{"formula": "Co8La3Mg", "sg": "R3m", "xc": "DFT-r2SCAN", "electronic density of states at the Fermi level N(EF) [per eV per atom]": 0.62}
{"formula": "C6H10CoN2O8", "sg": "C2/c", "xc": "r²SCAN+U+rVV10", "mean Bader atomic volume of nitrogen [Å³]": 12.6, "mean Bader atomic volume of hydrogen [Å³]": 2.5, "mean Bader atomic volume of cobalt [Å³]": 9.4, "mean Bader atomic volume of carbon [Å³]": 7.5, "mean Bader atomic volume of oxygen [Å³]": 17.2}